First-principles data

According to rev-vdW-DF2//r2SCAN+rVV10, the reaction As4(g) → As4* (adsorption of a growth species) on clean InAs(001)-β2(2×4) (2.96 nm² cell) (remark: not checked against measurements) has an adsorption energy (negative if bound) of -0.83 eV.

According to r2SCAN+rVV10 on rescaled rev-vdW-DF2 geometries, the P adatom on Rh(100) (1.7 P atoms/nm², most stable site) (remark: the same calculation in rev-vdW-DF2 missed its lab check on pure metals) has an adsorption energy (P taken from gaseous PH3 minus 3/2 H2, negative if exothermic) of -3.12 eV.